DFT results

[LDA on PBEsol geometries] tantalum carbide (Fm-3m), random distribution of W on the Ta sublattice, concentration 6% on the tantalum sublattice, 2.9 per 100 sites overall: g(E_F), electronic density of states per atom at the Fermi level = 0.33 states/(eV atom)
[RPBE on rescaled r²SCAN geometries] ruthenium aluminide (Pm-3m), suspended (110)-oriented film, 2.95 nm in thickness,, 14 layers of atoms, upper face decorated with ordered hydrogen adatoms at an areal density of 7.9 nm⁻² (remark: a slightly lower magnetic state may exist): DOS(E_F) normalised by the number of atoms in the conductor = 0.860 states/(eV atom)
[PBEsol on rescaled r²SCAN geometries] iridium (Fm-3m), free-standing wire, 0.97 nm across and running along [110],, 14 atoms per period (remark: functionals differ widely on its moments): g(E_F), electronic density of states per atom at the Fermi level = 1.73 states/(eV atom)
[PBEsol on rescaled r²SCAN geometries] rhodium silicide (Pnma), suspended (001)-oriented film, 0.32 nm in thickness,, 4-atomic-layer slab, Si-terminated on both sides, unrelaxed spacing of 0.93 Å to the subsurface Rh layer (remark: the relaxation wasn't fully converged; functionals differ widely on its moments): g(E_F), electronic density of states per atom at the Fermi level = 1.67 states/(eV atom)
[PBEsol + non-self-consistent spin-orbit coupling on rescaled r²SCAN geometries] tungsten (Im-3m), free-standing wire, 1.27 nm across and running along [100],, 25 atoms per period: g(E_F), electronic density of states per atom at the Fermi level = 0.706 states/(eV atom)
[r²SCAN on PBEsol geometries] titanium monosilicide (Pnma), random distribution of silicon vacancies, concentration 24% on the silicon sublattice, 12.0 per 100 sites overall (remark: the lattice partly rebuilt itself on relaxing; a cell changed shape, which a film might not allow; not fully relaxed): g(E_F), electronic density of states per atom at the Fermi level = 0.76 states/(eV atom)
[r²SCAN on PBEsol geometries] titanium disilicide (Cmcm), random distribution of Ti on the Si sublattice, concentration 5% on the silicon sublattice, 3.0 per 100 sites overall: g(E_F), electronic density of states per atom at the Fermi level = 0.30 states/(eV atom)
[r²SCAN on PBEsol geometries] iridium monosilicide (Pnma), random distribution of Si on the Ir sublattice, concentration 6% on the iridium sublattice, 3.0 per 100 sites overall (remark: a cell changed shape, which a film might not allow): g(E_F), electronic density of states per atom at the Fermi level = 0.24 states/(eV atom)
[LDA on PBEsol geometries] amorphous Ru60W15N25 (a-Ru60W15N25), from a melt-quench simulation (remark: a learned potential made the glass): electronic DOS N(ε_F) per atom = 0.72 states/(eV atom)
[GGA-PBEsol] cobalt disilicide (Fm-3m), H atoms randomly occupying interstitial sites, defect-to-lattice-site ratio 12.1:100 (remark: not fully relaxed): g(E_F), electronic density of states per atom at the Fermi level = 0.23 states/(eV atom)
[GGA-PBEsol] Cu3Al (Pmmn), antisite mixing between the sublattices, long-range order parameter S = 0.75, with 1 fully ordered and 0 fully disordered: g(E_F), electronic density of states per atom at the Fermi level = 0.32 states/(eV atom), E − E_perfect per atom = 0.032 eV/atom
[r²SCAN on PBEsol geometries] molybdenum disilicide (I4/mmm), random distribution of molybdenum vacancies, concentration 37% on the molybdenum sublattice, 12.2 per 100 sites overall (remark: many defects may have changed form on relaxing): g(E_F), electronic density of states per atom at the Fermi level = 0.21 states/(eV atom)
[PBEsol on rescaled r²SCAN geometries] tantalum nitride (P-6m2), free-standing wire, 0.75 nm across and running along [2-1-10],, 12-atom Ta6N6 repeat unit (remark: functionals differ widely on its moments): g(E_F), electronic density of states per atom at the Fermi level = 0.581 states/(eV atom)
[r²SCAN] gold (Fm-3m), free-standing wire, 0.47 nm across and running along [111],, 7 atoms per period: g(E_F), electronic density of states per atom at the Fermi level = 1.02 states/(eV atom)
[LDA on PBEsol geometries] niobium disilicide (P6_222), random distribution of niobium vacancies, concentration 17% on the niobium sublattice, 5.8 per 100 sites overall: g(E_F), electronic density of states per atom at the Fermi level = 0.32 states/(eV atom)
[r²SCAN on PBEsol geometries] Rh2Si (Pnma), random distribution of silicon vacancies, concentration 19% on the silicon sublattice, 6.2 per 100 sites overall (remark: the perfect host distorts too): g(E_F), electronic density of states per atom at the Fermi level = 0.68 states/(eV atom)